crystal, space group, theory, ΔHf [eV per atom]
Al2ZnGeAs4, #121, r2SCAN, -0.4
CaOHBr, #186, r2SCAN+rVV10, -2.2